Computed values

InAlTe2 (Cm); GAM (remark: doubtful: it relaxed to a cell whose proportions differ from the given one's by over 8%); formation energy per atom: -0.04 eV per atom